DFT results

r2SCAN+rVV10 gives an MFM capacitor at 0 V (ferroelectric: Pca21 Hf₀.₅Zr₀.₅O₂ (001), both electrodes: Si-terminated CoSi₂ (001)) (8 cation planes thick, ordered alloy, fluorite-type CoSi2 strained to fit the film, abrupt single-domain model, polarization counted from cubic fluorite, with 1/2 O removed and 1/2 F added for each outermost cation at its top interface, polarized away from the top interface, at the interface that the polarization points toward) (remark: not checked against measurements; the electrode is strained by up to 5.1%) a distance from the film's outermost cations to the electrode's first plane of 2.30 Å, a buckling of the electrode's first plane of 0.07 Å, a Bader charge of the nearer half of the electrode of 1.49 e/nm², a mean Bader charge of the film's outermost O of -1.49 e and a greatest height of the film's O beyond its outermost cations of 0.61 Å.

r2SCAN+rVV10 gives a shorted capacitor of polar (Pca21) Hf0.5Zr0.5O2 (001) on Ti-ended TiN(111) and under Mo(110) (8 cation planes thick, ordered alloy, rock-salt TiN and bcc Mo strained to fit the film, abrupt single-domain model, polarization counted from cubic fluorite, polarized toward the top interface, at the interface that the polarization points toward) (remark: not checked against measurements) a distance from the film's outermost cations to the electrode's first plane of 2.55 Å, a buckling of the electrode's first plane of 0.36 Å, a Bader charge of the nearer half of the electrode of 0.21 e/nm², a mean Bader charge of the film's outermost O of -1.26 e and a greatest height of the film's O beyond its outermost cations of 1.13 Å.

r2SCAN+rVV10 predicts that a tetragonal P4mm PbTiO₃(001) ferroelectric capacitor with Al(001) electrodes under short-circuit boundary conditions (16 cation planes thick, ending in TiO2 below and PbO above, fcc Al strained to fit the film, abrupt single-domain model, polarized toward the top interface, at the interface that the polarization points toward) (remark: not checked against measurements) has a distance from the film's outermost cations to the electrode's first plane of 2.76 Å, a buckling of the electrode's first plane of 0.22 Å, a Bader charge of the nearer half of the electrode of -0.54 e/nm², a mean Bader charge of the film's outermost O of -1.16 e and a greatest height of the film's O beyond its outermost cations of -0.58 Å.

r2SCAN+rVV10 predicts that an MFM capacitor at 0 V (ferroelectric: Pca21 Hf₀.₅Zr₀.₅O₂ (111), both electrodes: Ir (111)) (6 cation planes thick, ordered alloy, fcc Ir strained to fit the film, abrupt single-domain model, polarization counted from cubic fluorite, with 1/2 H added for each outermost cation at its top interface, polarized toward the top interface, at the interface that the polarization points away from) (remark: not checked against measurements) has a distance from the film's outermost cations to the electrode's first plane of 2.94 Å, a buckling of the electrode's first plane of 0.15 Å, a Bader charge of the nearer half of the electrode of 0.65 e/nm², a mean Bader charge of the film's outermost O of -1.22 e and a greatest height of the film's O beyond its outermost cations of 1.00 Å.

r2SCAN+rVV10 predicts that a shorted capacitor of tetragonal (P4mm) BaTiO3 (001) between Pt(001) electrodes (17 cation planes thick, ending in BaO, fcc Pt strained to fit the film, abrupt single-domain model, with Sr in place of all the outermost cations at its top interface, polarized toward the top interface, at the interface that the polarization points toward) (remark: not checked against measurements) has a distance from the film's outermost cations to the electrode's first plane of 2.91 Å, a buckling of the electrode's first plane of 0.12 Å, a Bader charge of the nearer half of the electrode of -1.63 e/nm², a mean Bader charge of the film's outermost O of -1.21 e and a greatest height of the film's O beyond its outermost cations of 0.06 Å.

r2SCAN+rVV10 gives a capacitor at V = 0 (film: wurtzite ZnO (0001), both electrodes: TaC (111) with C termination) (8 cation planes thick, rock-salt TaC strained to fit the film, abrupt single-domain model, at the interface that the polarization points away from) (remark: not checked against measurements) a distance from the film's outermost cations to the electrode's first plane of 2.13 Å, a buckling of the electrode's first plane of 0.00 Å, a Bader charge of the nearer half of the electrode of 2.93 e/nm², a mean Bader charge of the film's outermost O of -1.17 e and a greatest height of the film's O beyond its outermost cations of 0.63 Å.

r2SCAN+rVV10 predicts that a shorted FeCAP made of (001)-oriented Pca21 ZrO₂ and (111)-oriented, titanium-terminated TiN electrodes (8 cation planes thick, rock-salt TiN strained to fit the film, abrupt single-domain model, polarization counted from cubic fluorite, with 1/2 O added for each outermost cation at its top interface, polarized toward the top interface, at the interface that the polarization points away from) (remark: not checked against measurements) has a distance from the film's outermost cations to the electrode's first plane of 2.78 Å, a buckling of the electrode's first plane of 0.17 Å, a Bader charge of the nearer half of the electrode of 5.98 e/nm², a mean Bader charge of the film's outermost O of -1.41 e and a greatest height of the film's O beyond its outermost cations of 1.64 Å.

r2SCAN+rVV10 predicts that a shorted FeCAP made of (001)-oriented Pca21 Hf₀.₅Zr₀.₅O₂ and (111)-oriented, nitrogen-terminated TiN electrodes (8 cation planes thick, ordered alloy, rock-salt TiN strained to fit the film, abrupt single-domain model, polarization counted from cubic fluorite, with 1/2 O added for each outermost cation at its top interface, polarized toward the top interface, at the interface that the polarization points away from) (remark: not checked against measurements; an electrode reconstructed) has a distance from the film's outermost cations to the electrode's first plane of 3.61 Å, a buckling of the electrode's first plane of 0.25 Å, a Bader charge of the nearer half of the electrode of 2.29 e/nm², a mean Bader charge of the film's outermost O of -1.29 e and a greatest height of the film's O beyond its outermost cations of 1.32 Å.

r2SCAN+rVV10 predicts that a capacitor at V = 0 (film: wurtzite Al₀.₈₆B₀.₁₄N (0001), both electrodes: NbN (111) with Nb termination) (8 cation planes thick, ordered alloy with zigzag chains of the rarer cation, rock-salt NbN strained to fit the film, single domain, at the interface that the polarization points toward) (remark: not checked against measurements; an electrode reconstructed; an interface reacted; the film reconstructed here) has a distance from the film's outermost cations to the electrode's first plane of 2.63 Å, a buckling of the electrode's first plane of 0.40 Å, a Bader charge of the nearer half of the electrode of -1.17 e/nm², a mean Bader charge of the film's outermost N of -2.32 e and a greatest height of the film's N beyond its outermost cations of 1.24 Å.

r2SCAN+rVV10 predicts that (001)-oriented polar orthorhombic HfO₂ (space group Pca2_1) between short-circuited (110)-oriented tungsten electrodes (8 cation planes thick, bcc W strained to fit the film, abrupt single-domain model, polarization counted from cubic fluorite, with 1/2 O removed and 1/2 N added for each outermost cation at its top interface, polarized toward the top interface, at the interface that the polarization points toward) (remark: not checked against measurements; the film reconstructed here) has a distance from the film's outermost cations to the electrode's first plane of 2.49 Å, a buckling of the electrode's first plane of 0.33 Å, a Bader charge of the nearer half of the electrode of 1.95 e/nm², a mean Bader charge of the film's outermost N of -1.55 e, a mean Bader charge of the film's outermost O of -1.28 e and a greatest height of the film's N beyond its outermost cations of 1.28 Å.

r2SCAN+rVV10 predicts that the Au(001)/wz-Al₀.₆₇Sc₀.₃₃N(0001)/Au(001) heterostructure under short-circuit conditions (N = 8 cation planes, zigzag-chain ordering of the minority cation, face-centred cubic Au strained to the film, sharp interfaces, monodomain, P-tail interface) (remark: not checked against measurements) has a distance from the film's outermost cations to the electrode's first plane of 2.59 Å, a buckling of the electrode's first plane of 0.52 Å, a Bader charge of the nearer half of the electrode of 0.83 e/nm², a mean Bader charge of the film's outermost N of -1.89 e and a greatest height of the film's N beyond its outermost cations of 0.54 Å.

r2SCAN+rVV10 gives a shorted capacitor of polar (Pca21) Hf0.5Zr0.5O2 (111) between Rh(111) electrodes (6 cation planes thick, ordered alloy, fcc Rh strained to fit the film, abrupt single-domain model, polarization counted from cubic fluorite, with 1/2 O added for each outermost cation at its top interface, polarized away from the top interface, at the interface that the polarization points toward) (remark: not checked against measurements) a distance from the film's outermost cations to the electrode's first plane of 2.77 Å, a buckling of the electrode's first plane of 0.18 Å, a Bader charge of the nearer half of the electrode of -0.93 e/nm², a mean Bader charge of the film's outermost O of -1.25 e and a greatest height of the film's O beyond its outermost cations of 0.80 Å.

r2SCAN+rVV10 gives a shorted capacitor of tetragonal (P4mm) BaTiO3 (001) between Cr(001) electrodes (17 cation planes thick, ending in BaO, bcc Cr strained to fit the film, started as one domain, polarity named as it started, at the interface that the polarization points away from) (remark: not checked against measurements; the film split into two opposed domains, so its polarization and field are only means) a distance from the film's outermost cations to the electrode's first plane of 2.53 Å, a buckling of the electrode's first plane of 0.40 Å, a Bader charge of the nearer half of the electrode of 2.09 e/nm², a mean Bader charge of the film's outermost O of -1.25 e and a greatest height of the film's O beyond its outermost cations of 0.57 Å.